| crystal | space group | system | method | remark | result |
|---|---|---|---|---|---|
| MgO | Fm-3m, #225 | Zn substitutional on Mg (Zn_Mg), neutral charge state, defect density 1×10²⁰ cm⁻³ | HSE06 (partly with r2SCAN force constants) + T-matrix and Boltzmann transport | the same calculation in r2SCAN missed its lab check | defect contribution to the mean phonon scattering rate at 2 THz 0.38 ns⁻¹; defect contribution to the mean phonon scattering rate at 3 THz 3.3 ns⁻¹; defect contribution to the mean phonon scattering rate at 4 THz 30 ns⁻¹; defect contribution to the mean phonon scattering rate at 6 THz 110 ns⁻¹; defect contribution to the mean phonon scattering rate at 8 THz 31 ns⁻¹; defect contribution to the mean phonon scattering rate at 12 THz 27 ns⁻¹ |
| monoclinic HfO2 | P2_1/c, #14 | Ta substitutional on Hf (Ta_Hf), 1E20 defects/cc, defect charge +1, free-carrier scattering off | r2SCAN + T-matrix and Boltzmann transport | this method missed its lab check on dopants that give free carriers; the defect's scattering is probably a little low; the change in the bonds probably reaches beyond the atoms calculated; the host's anharmonic force constants fit less well than usual | defect contribution to the mean phonon scattering rate at 1.5 THz 0.19 ns⁻¹; defect contribution to the mean phonon scattering rate at 2 THz 0.69 ns⁻¹; defect contribution to the mean phonon scattering rate at 3 THz 4.7 ns⁻¹; defect contribution to the mean phonon scattering rate at 4 THz 9.9 ns⁻¹; defect contribution to the mean phonon scattering rate at 6 THz 14 ns⁻¹; defect contribution to the mean phonon scattering rate at 8 THz 28 ns⁻¹ |
| 3C-SiC | F-43m, #216 | La substitutional on Si (La_Si), 1E20 defects/cc, defect charge -1, free-carrier scattering off | PBEsol (partly with r2SCAN force constants) + T-matrix and Boltzmann transport | the same calculation in r2SCAN missed its lab check on dopants that give free carriers; the defect's scattering is probably a little low; from a small supercell, whose images affect the defect strongly | defect contribution to the mean phonon scattering rate at 2 THz 7.2 ns⁻¹; defect contribution to the mean phonon scattering rate at 3 THz 1100 ns⁻¹; defect contribution to the mean phonon scattering rate at 4 THz 110 ns⁻¹; defect contribution to the mean phonon scattering rate at 6 THz 68 ns⁻¹; defect contribution to the mean phonon scattering rate at 8 THz 110 ns⁻¹; defect contribution to the mean phonon scattering rate at 12 THz 89 ns⁻¹ |
| zincite (ZnO) | - | Li interstitial (Li_i), 1E20 defects/cc, defect charge +1, free-carrier scattering off | PBEsol (partly with r2SCAN force constants) + T-matrix and Boltzmann transport | the same calculation in r2SCAN missed its lab check on dopants that give free carriers; the defect's scattering is probably a little low | defect contribution to the mean phonon scattering rate at 1.5 THz 1.3 ns⁻¹; defect contribution to the mean phonon scattering rate at 2 THz 5.9 ns⁻¹; defect contribution to the mean phonon scattering rate at 3 THz 51 ns⁻¹; defect contribution to the mean phonon scattering rate at 4 THz 61 ns⁻¹ |
| beta-Ga2O3 | C2/m, #12 | Sb substitutional on Ga (Sb_Ga), octahedral Ga site, +2 charge state, free-carrier scattering neglected, defect concentration 1×10²⁰ cm⁻³ | r2SCAN + T-matrix and Boltzmann transport | this method missed its lab check on dopants that give free carriers; the defect's scattering is probably a little low | defect contribution to the mean phonon scattering rate at 1.5 THz 0.98 ns⁻¹; defect contribution to the mean phonon scattering rate at 2 THz 4.8 ns⁻¹; defect contribution to the mean phonon scattering rate at 3 THz 26 ns⁻¹; defect contribution to the mean phonon scattering rate at 4 THz 62 ns⁻¹; defect contribution to the mean phonon scattering rate at 6 THz 56 ns⁻¹ |
| ZB GaAs | - | Sn substitutional on As (Sn_As), 1E20 defects/cc, defect charge -1, free-carrier scattering off | HSE06 (partly with r2SCAN force constants) + T-matrix and Boltzmann transport | the same calculation in r2SCAN missed its lab check on dopants that give free carriers; the defect's scattering is probably a little low | defect contribution to the mean phonon scattering rate at 0.5 THz 0.011 ns⁻¹; defect contribution to the mean phonon scattering rate at 1 THz 0.25 ns⁻¹; defect contribution to the mean phonon scattering rate at 1.5 THz 3.1 ns⁻¹; defect contribution to the mean phonon scattering rate at 2 THz 59 ns⁻¹; defect contribution to the mean phonon scattering rate at 3 THz 36 ns⁻¹; defect contribution to the mean phonon scattering rate at 4 THz 2.2 ns⁻¹ |
| cubic BN | - | Ta substitutional on B (Ta_B), 1E20 defects/cc, defect charge +2, free-carrier scattering off | r2SCAN + T-matrix and Boltzmann transport | this method missed its lab check on dopants that give free carriers; the defect's scattering is probably a little low | defect contribution to the mean phonon scattering rate at 3 THz 40 ns⁻¹; defect contribution to the mean phonon scattering rate at 4 THz 1700 ns⁻¹; defect contribution to the mean phonon scattering rate at 6 THz 72 ns⁻¹; defect contribution to the mean phonon scattering rate at 8 THz 67 ns⁻¹; defect contribution to the mean phonon scattering rate at 12 THz 120 ns⁻¹; defect contribution to the mean phonon scattering rate at 16 THz 140 ns⁻¹ |
| cubic BAs | F-43m, #216 | P substitutional on B (P_B), neutral charge state, defect density 1×10²⁰ cm⁻³ | PBEsol (partly with r2SCAN force constants) + T-matrix and Boltzmann transport | the same calculation in r2SCAN missed its lab check; rough, as its electronic state depends on the k-points; the force constants are rough | defect contribution to the mean phonon scattering rate at 1.5 THz 7.6 ns⁻¹; defect contribution to the mean phonon scattering rate at 2 THz 97 ns⁻¹; defect contribution to the mean phonon scattering rate at 3 THz 120 ns⁻¹; defect contribution to the mean phonon scattering rate at 4 THz 83 ns⁻¹; defect contribution to the mean phonon scattering rate at 6 THz 65 ns⁻¹; defect contribution to the mean phonon scattering rate at 8 THz 51 ns⁻¹ |
| C | Fd-3m, #227 | substitutional Ir atom (Ir_C), 1E20 defects/cc, defect charge +1, free-carrier scattering off | PBEsol (partly with r2SCAN force constants) + T-matrix and Boltzmann transport | the same calculation in r2SCAN missed its lab check on dopants that give free carriers; from a small supercell, whose images affect the defect strongly | defect contribution to the mean phonon scattering rate at 4 THz 130 ns⁻¹; defect contribution to the mean phonon scattering rate at 6 THz 170 ns⁻¹; defect contribution to the mean phonon scattering rate at 8 THz 52 ns⁻¹; defect contribution to the mean phonon scattering rate at 12 THz 45 ns⁻¹; defect contribution to the mean phonon scattering rate at 16 THz 100 ns⁻¹; defect contribution to the mean phonon scattering rate at 24 THz 110 ns⁻¹ |
| wurtzite AlN | P63mc | interstitial O, charge -2, no free-carrier scattering, 1e20 defects/cm³ | r2SCAN + T-matrix and Boltzmann transport | this method missed its lab check on dopants that give free carriers; the defect's scattering is probably a little low | defect contribution to the mean phonon scattering rate at 2 THz 2.4 ns⁻¹; defect contribution to the mean phonon scattering rate at 3 THz 17 ns⁻¹; defect contribution to the mean phonon scattering rate at 4 THz 110 ns⁻¹; defect contribution to the mean phonon scattering rate at 6 THz 190 ns⁻¹; defect contribution to the mean phonon scattering rate at 8 THz 150 ns⁻¹; defect contribution to the mean phonon scattering rate at 12 THz 150 ns⁻¹ |
| cubic InAs | F-43m, #216 | B substitutional on As (B_As), 1E20 defects/cc, defect charge -2, free-carrier scattering off | PBEsol (partly with r2SCAN force constants) + T-matrix and Boltzmann transport | the same calculation in r2SCAN missed its lab check on dopants that give free carriers; the defect's scattering is probably a little low; the host's gap nearly or wholly closes in this functional | defect contribution to the mean phonon scattering rate at 0.5 THz 0.062 ns⁻¹; defect contribution to the mean phonon scattering rate at 1 THz 2.1 ns⁻¹; defect contribution to the mean phonon scattering rate at 1.5 THz 40 ns⁻¹; defect contribution to the mean phonon scattering rate at 2 THz 60 ns⁻¹ |
| zincblende InP | F-43m, #216 | C substitutional on In (C_In), neutral, off-center C, 1 unpaired electron, defect concentration 1×10²⁰ cm⁻³ | PBEsol (partly with r2SCAN force constants) + T-matrix and Boltzmann transport | the same calculation in r2SCAN missed its lab check; leaves out scattering by the defect's spin or reorientation | defect contribution to the mean phonon scattering rate at 0.5 THz 0.11 ns⁻¹; defect contribution to the mean phonon scattering rate at 1 THz 2.9 ns⁻¹; defect contribution to the mean phonon scattering rate at 1.5 THz 32 ns⁻¹; defect contribution to the mean phonon scattering rate at 2 THz 71 ns⁻¹; defect contribution to the mean phonon scattering rate at 3 THz 300 ns⁻¹ |